Calculated properties

Crystal, Symmetry, System, Functional, Remark, Result
Ru2TiHfO8, "P2/m, no. 10", +2.4% strain applied along the [100] axis, DFT-PBE, -, elastic strain energy 2.296 meV atom⁻¹; uniaxial stress (tension positive) 2.811 GPa
ordered Sn0.5Ge0.25Si0.25, "Pmm2, no. 25", +0.5% strain applied along the [001] axis, GFN1-xTB (tight binding), -, volume 27.7 Å³/atom
GaIn4P4As, "Cm, no. 8", under biaxial strain of +1% in the (001) plane, SevenNet-l3i5 (machine-learned potential), -, volume 26.2 Å³/atom
Zr2GeSiO8, C2/m, -, DFT (LDA), -, computed smallest direct gap 1.291 eV
ordered Cd0.5Zn0.5S, "P3m1, no. 156", -, PET-OMat-S+D3(BJ) (machine-learned potential), -, volume 22.2 Å³/atom
VPtSe2Te2, P2/m, on the lattice of WPtSe2Te2, rev-vdW-DF2, -, avg. NN distance r_NN 2.599 Å; average nearest-neighbor distance at the 6-coordinate V site 2.604 Å
ordered FeS0.5Se0.5, "P4/nmm, no. 129", -, rev-vdW-DF2, doubtful, ΔE_f -0.45 eV atom⁻¹
AlNaGe, "F-43m, no. 216", -, DFT-PBEsol, -, calculated density 3.228 g/cm³; avg. NN distance r_NN 2.736 Å; unit-cell parameter a 6.318 Å; average nearest-neighbor distance at the 4-coordinate Na site 2.736 Å